rhombohedral InGa₂Al₂Sb₅ [R3m, rhombohedral] by PET-OMAD-S (machine-learned potential) → cell volume per atom 30 Å3/atom
monoclinic SiGe₅N₈ [Pm, monoclinic], neutral antisite Si on the Ge sublattice (Si_{Ge}) (site 2 of 5), 28-atom cell by DFT (r2SCAN) → avg. 1NN radial relaxation around the defect (+ outward, − inward) -0.083 Å, max. displacement of host atoms 0.092 Å
trigonal TaWSSe₃ [P3m1, trigonal], neutral S vacancy (V_{S}), 24-atom cell by optB88-vdW (remark: doubtful) → density of electronic states g(E) within roughly 0.4 eV on either side of the Fermi level 0.349 states/eV per atom
orthorhombic Hf₃Ti₃N₄O₆ [Amm2, orthorhombic], substitutional P impurity at the O site (P_{O}) (next to 1 Hf and 2 Ti), 1 in 18 by DFT (r2SCAN) → total magnetization of the cell 1 μB, highest spin moment of any atom 0.291 μB
chalcopyrite CuGaS₂, (110) facet, 5.6 Å film by DFT (r2SCAN) → surface energy γ 0.5 J/m²
monoclinic ZrSn₂S₆ [C2/m, monoclinic], nanosheet, 2 layers by HSE06@PBE → computed electronic band gap 1.8 eV
Cu2ScAlO4 [P2/m], neutral Cu-on-Al antisite, 32-atom cell, from the pure elements by DFT (PBEsol) → defect formation energy 6.2 eV
4H-Ag, substitutional Pb impurity (Pb_{Ag}) (site 2 of 2), 1 in 36 by AM05 → density of electronic states g(E) within roughly 0.4 eV on either side of the Fermi level 0.253 states/eV per atom
rhombohedral Ga₄AlAs₅ [R3m, rhombohedral], neutral As vacancy (V_{As}) (site 4 of 5), 40-atom cell, from the pure elements by PBE+D3(BJ) (remark: doubtful: it includes the strain energy of another functional's geometry) → defect formation energy 3.5 eV
trigonal SnSi₂Ge₃ [P3m1, trigonal], substitutional Ga impurity at the Sn site (Ga_{Sn}), 1 in 4 by DFT (PBE) → substitutional energy -0.4 eV
A-La₂O₃, (0001) facet, 6.0 Å film by HSE06@PBE → valence band maximum below the vacuum level 6.7 eV
tetragonal BaCuZnAs₂ [I4̄m2, tetragonal], substitutional Hf impurity at the Ba site (Hf_{Ba}), 1 in 5 by PET-OMat-S (machine-learned potential) → substitutional energy 1.2 eV
cubic TaOs₂Al [Fm3̄m, cubic], substitutional Ga impurity at the Al site (Ga_{Al}), 1 in 8 by WC (remark: doubtful: it includes the strain energy of another functional's geometry) → substitutional energy 0.9 eV
trigonal CuInP₂Se₆ [P3̄1c, trigonal], nanosheet, 2 layers by PBE+D3(BJ) → ⟨d_NN⟩ 2.280 Å, distance between the outermost atomic planes 10.09 Å, average spacing between neighboring layers 6.409 Å
orthorhombic W₃GeSi₅ [Fmm2, orthorhombic], (010) facet, 6.8 Å film by r2SCAN+SOC (remark: doubtful: it includes the strain energy of another functional's geometry) → surface energy γ 2.4 J/m²
monoclinic In₂AlP₃ [Cc, monoclinic], (010) facet, 10.5 Å film by DFT (r2SCAN) → CBM depth below vacuum 3.7 eV
rhombohedral CsCd₄P₃ [R3̄m, rhombohedral] by DFT (r2SCAN) → cell volume per atom 26 Å3/atom
In3GaTe2Se2 [Cm] by PBE+D3(BJ) → heat of formation -0.4 eV atom⁻¹
GaAl2PAs2 [P3m1], neutral Ga-on-Al antisite (next to 1 As and 3 P), 24-atom cell by DFT (PBEsol) → avg. 1NN radial relaxation around the defect (+ outward, − inward) -0.001 Å, max. displacement of host atoms 0.007 Å
monoclinic YTaO₄ [P2₁/c, monoclinic], (010) facet, 4.9 Å film by DFT (PBEsol) → CBM depth below vacuum 3.3 eV
triclinic MnSb₂F₁₂ [P1̄, triclinic], nanosheet, 2 layers by rVV10 → CBM depth below vacuum 6.8 eV
WMoSe4, sheet by DFT (r2SCAN) → CBM depth below vacuum 3.7 eV
trigonal W₄S₅Se₃ [P3m1, trigonal], neutral Se vacancy (V_{Se}) (site 3 of 3), 36-atom cell, from the pure elements by PET-OMat-S+D3(BJ) (machine-learned potential) → defect formation energy 3.1 eV
orthorhombic Ag₃Sn [Pmmn, orthorhombic], (100) facet, 9.5 Å film by DFT-LDA → workfunction 4.8 eV
CaCdF4 [C2/m], (100) surface, 18.7 Å film by PBEsol+D3 → CBM depth below vacuum 3.5 eV
MnSTe [Pca21] by hybrid DFT (HSE06) → highest spin moment of any atom 1.202 μB
delta-HfN by DFT (PBEsol) → lattice parameter along the a axis 4.490 Å [experiment: a = 4.5 Å (NaCl type)]
rhombohedral Rh₅PtB₆ [R32, rhombohedral] by DFT (PBE) → density of electronic states g(E) within roughly 0.4 eV on either side of the Fermi level 0.230 states/eV per atom
HgMgS₂, (110)-oriented film, about 11 Å thick ({100} on the underlying cubic axes), with Be for the outermost Hg by DFT (PBEsol) → ⟨d_NN⟩ 2.427 Å, distance between the outermost atomic planes 8.264 Å, separation between a replacement atom and the closest atom in the rest of the thin film 2.052 Å
trigonal AgCuAl₃ [P3m1, trigonal] by PET-MAD-S 1.6 (machine-learned potential) → elastic stiffness constant C44 31.58 GPa, VRH Poisson's ratio 0.342, polycrystalline longitudinal sound velocity 5.268 km/s, S-wave velocity of the polycrystalline material 2.581 km/s, Θ_D (elastic) 341.2 K
orthorhombic SnSi₂CGe₂ [Imm2, orthorhombic], (100) facet, 3.8 Å film by rev-vdW-DF2 → CBM depth below vacuum 4.2 eV
scheelite-type ZrGeO₄, (001) facet, 7.9 Å film by HSE06@PBE → computed direct gap E_g,dir 5.949 eV